Calculated properties

PBEsol run on AuCuSb2 (space group P-3m1), Co substituting for Cu, 1 in 9 (remark: doubtful: the average over energy may be far from the value at the Fermi level itself, and can even change the other way) finished: density of states within about 0.4 eV of the Fermi energy = 0.398 states/eV per atom
PET-OMAD-S (machine-learned potential) run on HfGeSi4N8 (space group Pm) finished: G_VRH = 51.03 GPa, Hill Young's modulus E_H = 141.0 GPa, largest normal-mode wavenumber at the simulation cell's Brillouin-zone center = 1068 cm-1, Poisson's ratio from the Hill-averaged bulk and shear moduli = 0.381, polycrystalline longitudinal elastic wave velocity v_l = 7.449 km/s, isotropic aggregate V_S = 3.266 km/s
r2SCAN run on KSnAs (space group P63mc), (10-10) surface, 10.7 Å film finished: mean nearest-neighbour (NN) spacing = 2.884 Å, vertical distance between the film's topmost and bottommost nuclei = 9.945 Å, min. internuclear distance = 2.641 Å
PBEsol run on diamond cubic Si (space group Fd-3m), (001) surface, 12.2 Å film, hydrogen-capped finished: electron affinity = 3.97 eV
PBE+D3(BJ) run on Ga2TeSe (space group Cm), sheet, 3 layers finished: cleavage energy E_cl = 0.34 J m-2
PBEsol run on D019 YAl3 (space group P63/mmc) finished: density of states within about 0.4 eV of the Fermi energy = 0.342 states/eV per atom
vdW-DF run on NiAl, (110) film, about 12 Å thick, with Sn for the outermost Al finished: work function Φ = 4.02 eV
PBEsol run on rhombohedral ZrHfCd2O6 (space group R3) finished: ΔE_f = -2.57 eV/atom
PBE run on orthorhombic VZr2C3 (space group Immm) finished: density of states within about 0.4 eV of the Fermi energy = 0.354 states/eV per atom
PBE run on cubic TaKO3, neutral Ta vacancy defect, 35-atom cell finished: total spin magnetic moment of the cell = 5 μ_B, largest local spin magnetic moment μ_spin = 0.401 μ_B
PBEsol run on Ga2NAs (space group P3m1), neutral Ga vacancy (3-fold site), 36-atom cell finished: density of states within about 0.4 eV of the Fermi energy = 0.153 states/eV per atom
r2SCAN run on C11b NbSi2 (space group I4/mmm), (100) surface, 4.9 Å film finished: work function Φ = 4.32 eV; vs measured: NbSi2 (P6222): work function = 4.34 eV
PBE+D3(BJ) run on Ga6Se3Te2S, neutral Se vacancy defect (site 2 of 2) in a sheet, 36-atom cell (remark: doubtful) finished: electron affinity = 4.65 eV
PBEsol run on rutile-type RuO2 (001), 6.2 Å film finished: work function Φ = 4.47 eV; vs measured: RuO2 (P42/mnm): work function = 5 eV
HSE06@PBE run on tetragonal MgSrSe2 (110) (space group P4/mmm), 5.9 Å film finished: electron affinity = 3.00 eV
PBEsol run on ilmenite-type TaLiO3 (0001) (space group R-3), 19.3 Å film (remark: doubtful: it includes the strain energy of another functional's geometry) finished: surface energy σ = 0.25 J m-2